With r2SCAN+SOC, we obtain for Zr-site Pb (next to 6 N) in C1 Hf1 N3 Zr3 (space group P4mm) (1 out of 12) a substitution energy of 7.09 eV. With DFT (r2SCAN), we obtain for the (11-20) surface of NbMoN (space group P3m1) (7.7 Å film) a calculated band gap of 0.00 eV. Calculations on the Cu1 Pd8 Si2 (001) surface (space group Immm) (17.1-Å-thick slab) with DFT (PBEsol) yield a calculated band gap of 0.00 eV. Calculations on a neutral Sc vacancy in ScF3 (space group R-3c) (32-atom cell, F-rich) with DFT (r2SCAN) (remark: doubtful: it includes the strain energy of another functional's geometry) yield a formation energy of 3.29 eV. With DFT (r2SCAN), we obtain for O-site S in Cu3 F4 H2 O2 (space group P2₁/c) (1 out of 8) (remark: not the ground state) a substitution energy of 2.75 eV. With rVV10, we obtain for PdNb2Se5S (space group Cm) a formation energy of -0.70 eV/atom. With DFT (r2SCAN), we obtain for the Br1 Mg1 Sb1 Se2 (110) surface (space group C2/m) (11.3-Å-thick slab) an ionization potential of 5.99 eV. Calculations on the Ge2 La1 Ni1 Ru1 (100) surface (space group I4̄m2) (8.1-Å-thick slab) with HISS (remark: doubtful: the cells may differ in a second way, such as a distortion that only some of them made, so their differences needn't come from the stated change) yield a work function of 4.11 eV. Calculations on W-site Ta in Ca1 N4 Sr2 W1 (space group Pmn2₁) (1 out of 4) with DFT (r2SCAN) yield a lattice constant a of 7.692 Å, a lattice constant b of 6.861 Å, a lattice constant c of 5.666 Å, a mean distance from the doped site to its 4 nearest neighbours of 1.954 Å and a change in volume per atom of 0.800 %. With DFT (r2SCAN), we obtain for neutral In on the P site (site 2 of 2) in In2 P1 Sb1 (space group P3̄m1) (36-atom supercell) a density of states within about 0.4 eV of the Fermi level of 0.420 states/eV per atom. Calculations on Li-site Al in layered lithium niobite (1 out of 8) with SCAN+rVV10 (remark: doubtful: it includes the strain energy of another functional's geometry) yield a substitution energy of 3.65 eV. Calculations on Cu-site Fe in copper aluminium ditelluride (CuAlTe₂) (space group I4̄2d) (1 out of 8) with DFT (r2SCAN) yield a lattice constant a of 6.053 Å, a lattice constant c of 12.02 Å, a mean distance from the doped site to its 4 nearest neighbours of 2.612 Å and a change in volume per atom of 0.418 %. Calculations on a neutral missing Ir atom in Ir2 Mg1 O6 (space group P4₂/mnm) (relative to the pure elements, supercell of 36 atoms) with vdW-DF-cx (remark: doubtful: it includes the strain energy of another functional's geometry) yield a formation energy of 5.64 eV. With OFR2, we obtain for P-site Te (site 3 of 7) in Al2 Ga6 N1 P7 (space group R3m) (1 out of 21) (remark: doubtful: it includes the strain energy of another functional's geometry) a substitution energy of 1.17 eV. Calculations on a neutral O vacancy (next to 1 Fe) in Ba3FeBi2O9 (space group P-3m1) (30-atom cell) with DFT (PBEsol) yield a density of states within about 0.4 eV of the Fermi level of 0.185 states/eV per atom, a spin polarisation near the Fermi level of -33.80 %, a net spin moment of the cell of 6.056 μB and a largest spin moment on one atom of 2.498 μB. Calculations on a neutral missing Pd atom in Mg4 Pd2 Sr1 (space group P4₂/mnm) (relative to the pure elements, supercell of 28 atoms) with SG4 (remark: doubtful: it includes the strain energy of another functional's geometry) yield a formation energy of 1.63 eV. With PET-OMat-S (machine-learned potential), we obtain for C6 Mo1 Ti5 (space group C2/m) a volume of 10.2 Å³/atom. With DFT (PBEsol), we obtain for Mg1 Mn1 O6 Sc2 (space group R3̄) a calculated widest gap near the Fermi level of 1.695 eV and a calculated gap between filled and empty levels of 1.695 eV. Calculations on neutral Ti on the Au site in Au1 N2 Ti3 (space group P6₃/mmc) (48-atom supercell) with DFT (r2SCAN) yield a mean outward shift of the defect site's first shell of neighbours of 0.011 Å and a largest shift of a host atom of 0.045 Å. Calculations on a 2D form of As3 Bi1 S6 (space group P2₁/m) (1 monolayer) with r2SCAN+rVV10+SOC (remark: doubtful: it includes the strain energy of another functional's geometry) yield a formation energy of -0.16 eV/atom. Calculations on a neutral S vacancy in Ti4InN2S (space group P-6m2) (32-atom cell) with DFT (r2SCAN) yield a density of states within about 0.4 eV of the Fermi level of 0.553 states/eV per atom. Calculations on a neutral native P interstitial in As1 In8 P7 (space group Pmmm) (32-atom supercell) with hybrid DFT (HSE06) yield a density of states within about 0.4 eV of the Fermi level of 0.209 states/eV per atom. With DFT (r2SCAN), we obtain for Ag1 Al2 Cu1 S4 (space group I4̄2m) a hole mass (harmonic mean over directions) of 0.712 m_e. Calculations on Lu1 Nb1 Si1 (space group P4/nmm) with DFT (r2SCAN) yield a lattice constant a of 3.961 Å, a lattice constant c of 7.532 Å, a density of 8.318 g/cm³, a mean distance to the nearest neighbour of 2.791 Å and a mean distance from Lu to its 5 nearest neighbours of 2.923 Å.